Formula  Space group  Theory  Average DOS within approximately ±0.4 eV of the Fermi level [states/eV per atom]  Spin polarization ratio near the Fermi energy [%]  Maximum local spin moment [μB]
Zr2Co  I4/mmm, no. 139  SOGGA  1.176  -10.31  0.803